TiCr7O12 in P1 | r²SCAN+U | elastic stiffness constant C11: 365 GPa | elastic stiffness constant C12: 185 GPa | elastic stiffness constant C13: 145 GPa | elastic stiffness constant C22: 367 GPa | elastic stiffness constant C23: 125 GPa | elastic stiffness constant C33: 410 GPa
Ga3Ni2Mg2 in C2/m | DFT (r2SCAN) | elastic stiffness constant C11: 147 GPa | elastic stiffness constant C12: 46.2 GPa | elastic stiffness constant C13: 49.0 GPa | elastic stiffness constant C22: 184 GPa | elastic stiffness constant C23: 83.8 GPa | elastic stiffness constant C33: 182 GPa
Mn4CrO8 in C2/m | r²SCAN+U | elastic stiffness constant C11: 276 GPa | elastic stiffness constant C12: 76.1 GPa | elastic stiffness constant C13: 45.0 GPa | elastic stiffness constant C22: 319 GPa | elastic stiffness constant C23: 48.6 GPa | elastic stiffness constant C33: 110 GPa
C6H2O2F4 in P2_1/c | r²SCAN+rVV10 | elastic stiffness constant C46: 4.6 GPa
C13H17BO3 in P-1 | r²SCAN+rVV10 | elastic stiffness constant C11: 16.1 GPa | elastic stiffness constant C12: 2.0 GPa | elastic stiffness constant C13: 4.4 GPa | elastic stiffness constant C22: 20.3 GPa | elastic stiffness constant C23: 7.9 GPa | elastic stiffness constant C33: 13.5 GPa
Au5In4Ge in P1 | DFT (r2SCAN) | elastic stiffness constant C11: 120 GPa | elastic stiffness constant C12: 53.6 GPa | elastic stiffness constant C13: 73.5 GPa | elastic stiffness constant C22: 86.1 GPa | elastic stiffness constant C23: 62.8 GPa | elastic stiffness constant C33: 122 GPa
Zr2ZnSrN4 in Cmcm | DFT (r2SCAN) | elastic stiffness constant C11: 375 GPa | elastic stiffness constant C12: 76.1 GPa | elastic stiffness constant C13: 78.0 GPa | elastic stiffness constant C22: 336 GPa | elastic stiffness constant C23: 85.9 GPa | elastic stiffness constant C33: 309 GPa
PtFe2V in P4/mmm | DFT (r2SCAN) | elastic stiffness constant C11: 253 GPa | elastic stiffness constant C12: 145 GPa | elastic stiffness constant C13: 144 GPa | elastic stiffness constant C33: 264 GPa | elastic stiffness constant C44: 135 GPa | elastic stiffness constant C66: 141 GPa
La3Ni2In3 in C2/m | DFT (r2SCAN) | elastic stiffness constant C46: -2.1 GPa
HfSe5 in Cmcm | r²SCAN+rVV10 | elastic stiffness constant C11: 127 GPa | elastic stiffness constant C12: 6.3 GPa | elastic stiffness constant C13: 28.9 GPa | elastic stiffness constant C22: 34.8 GPa | elastic stiffness constant C23: 6.3 GPa | elastic stiffness constant C33: 83.4 GPa
AgB4O6F in C2 | DFT (r2SCAN) | elastic stiffness constant C44: 4.0 GPa | elastic stiffness constant C55: 4.7 GPa | elastic stiffness constant C66: 55.9 GPa | elastic stiffness constant C15: 9.3 GPa | elastic stiffness constant C25: 8.2 GPa | elastic stiffness constant C35: 1.3 GPa
Fe5Ga in C2/m | DFT (r2SCAN) | elastic stiffness constant C46: 23.4 GPa
Ta2CrSe6 in C2/m | r²SCAN+rVV10 | elastic stiffness constant C44: 33.1 GPa | elastic stiffness constant C55: 32.3 GPa | elastic stiffness constant C66: 24.4 GPa | elastic stiffness constant C15: 10.8 GPa | elastic stiffness constant C25: 6.6 GPa | elastic stiffness constant C35: 24.5 GPa
RhInSr2O5 in Cmc2_1 | DFT (r2SCAN) | elastic stiffness constant C44: 49.4 GPa | elastic stiffness constant C55: 17.2 GPa | elastic stiffness constant C66: 47.0 GPa
Ga7Co5Zr in Imm2 | DFT (r2SCAN) | elastic stiffness constant C11: 248 GPa | elastic stiffness constant C12: 96.9 GPa | elastic stiffness constant C13: 78.6 GPa | elastic stiffness constant C22: 239 GPa | elastic stiffness constant C23: 81.1 GPa | elastic stiffness constant C33: 281 GPa
HgCs2B9Se9 in P-1 | DFT (r2SCAN) | elastic stiffness constant C11: 15.1 GPa | elastic stiffness constant C12: 9.0 GPa | elastic stiffness constant C13: 11.6 GPa | elastic stiffness constant C22: 16.6 GPa | elastic stiffness constant C23: 13.5 GPa | elastic stiffness constant C33: 30.6 GPa
MgLa3C in C2/m | DFT (r2SCAN) | elastic stiffness constant C11: 68.6 GPa | elastic stiffness constant C12: 19.6 GPa | elastic stiffness constant C13: 24.3 GPa | elastic stiffness constant C22: 79.7 GPa | elastic stiffness constant C23: 25.6 GPa | elastic stiffness constant C33: 44.0 GPa
AuIr2Mg3La3 in P-62m | DFT (r2SCAN) | elastic stiffness constant C11: 105 GPa | elastic stiffness constant C12: 56.9 GPa | elastic stiffness constant C13: 65.4 GPa | elastic stiffness constant C33: 113 GPa | elastic stiffness constant C44: 35.9 GPa
Pt3Ni4 in Immm | DFT (r2SCAN) | elastic stiffness constant C44: 130 GPa | elastic stiffness constant C55: 78.0 GPa | elastic stiffness constant C66: 135 GPa
Sr2Cu2ZrS5 in C2/m | DFT (r2SCAN) | elastic stiffness constant C44: 30.9 GPa | elastic stiffness constant C55: 32.5 GPa | elastic stiffness constant C66: 44.6 GPa | elastic stiffness constant C15: 0.3 GPa | elastic stiffness constant C25: 1.3 GPa | elastic stiffness constant C35: -4.6 GPa
Rh3B in Cmcm | DFT (r2SCAN) | elastic stiffness constant C11: 409 GPa | elastic stiffness constant C12: 185 GPa | elastic stiffness constant C13: 172 GPa | elastic stiffness constant C22: 374 GPa | elastic stiffness constant C23: 203 GPa | elastic stiffness constant C33: 343 GPa
AlPd4Ni in Cmmm | DFT (r2SCAN) | elastic stiffness constant C11: 240 GPa | elastic stiffness constant C12: 160 GPa | elastic stiffness constant C13: 124 GPa | elastic stiffness constant C22: 215 GPa | elastic stiffness constant C23: 165 GPa | elastic stiffness constant C33: 240 GPa
Ca2ZnSb2 in Ibam | r²SCAN+rVV10 | elastic stiffness constant C44: 20.9 GPa | elastic stiffness constant C55: 28.5 GPa | elastic stiffness constant C66: 22.6 GPa
AuGd in Cmcm | DFT (r2SCAN) | elastic stiffness constant C11: 105 GPa | elastic stiffness constant C12: 59.9 GPa | elastic stiffness constant C13: 70.3 GPa | elastic stiffness constant C22: 137 GPa | elastic stiffness constant C23: 75.1 GPa | elastic stiffness constant C33: 124 GPa
Sr2Cu2S3 in C2/m | DFT (r2SCAN) | elastic stiffness constant C46: 2.8 GPa
RhCo4S8 in C2/m | DFT (r2SCAN) | elastic stiffness constant C44: 67.3 GPa | elastic stiffness constant C55: 49.2 GPa | elastic stiffness constant C66: 46.5 GPa | elastic stiffness constant C15: -1.2 GPa | elastic stiffness constant C25: 7.2 GPa | elastic stiffness constant C35: 7.6 GPa
Y3ONSe2 in C2/m | DFT (r2SCAN) | elastic stiffness constant C44: 55.1 GPa | elastic stiffness constant C55: 29.8 GPa | elastic stiffness constant C66: 53.4 GPa | elastic stiffness constant C15: 10.5 GPa | elastic stiffness constant C25: 6.3 GPa | elastic stiffness constant C35: 21.1 GPa
calcium disulphide (CaS2) in I4/mcm | DFT (r2SCAN) | elastic stiffness constant C11: 106 GPa | elastic stiffness constant C12: 68.8 GPa | elastic stiffness constant C13: 22.2 GPa | elastic stiffness constant C33: 110 GPa | elastic stiffness constant C44: 32.0 GPa | elastic stiffness constant C66: 78.5 GPa
Hf2InN in R3m | DFT (r2SCAN) | elastic stiffness constant C11: 293 GPa | elastic stiffness constant C12: 69.6 GPa | elastic stiffness constant C13: 101 GPa | elastic stiffness constant C33: 257 GPa | elastic stiffness constant C44: 97.5 GPa | elastic stiffness constant C14: -7.4 GPa
Zn5Pt6Mn in Cmmm | DFT (r2SCAN) | elastic stiffness constant C44: 86.1 GPa | elastic stiffness constant C55: 87.5 GPa | elastic stiffness constant C66: 109 GPa
Au2BaSiTe4 in I222 | r²SCAN+rVV10 | elastic stiffness constant C11: 73.2 GPa | elastic stiffness constant C12: 29.8 GPa | elastic stiffness constant C13: 17.4 GPa | elastic stiffness constant C22: 30.5 GPa | elastic stiffness constant C23: 20.7 GPa | elastic stiffness constant C33: 34.3 GPa
Nb2RbPSe10 in Pc | r²SCAN+rVV10 | elastic stiffness constant C46: -1.6 GPa